DFT results

tetragonal ordered Sr$_{0.8}$Ca$_{0.2}$O (space group I4/m, no. 87), ion: H, by: interstitial, directions: 1 / a search for hops corrected in HSE06 (with a learned potential, which alone relaxed some or all structures) / lowest barrier to long-range interstitial H migration with the HSE06 hybrid functional 0.54 eV